Sr2LaAu3 intermetallic (Cmmm), (010)-oriented surface; r²SCAN; E_ad (intact NH3, r2SCAN): -0.69 eV
Nb4BeC2 (niobium beryllium carbide) (C2/m), (101)-oriented surface; r²SCAN; E_ad (intact NH3, r2SCAN): -1.06 eV
Zr2CdIn (Cmmm), (201) surface; r²SCAN; E_ad (intact NH3, r2SCAN): -1.14 eV
Re4As5S4 (F-43m), (100)-oriented surface; r²SCAN; E_ad (intact NH3, r2SCAN): -1.20 eV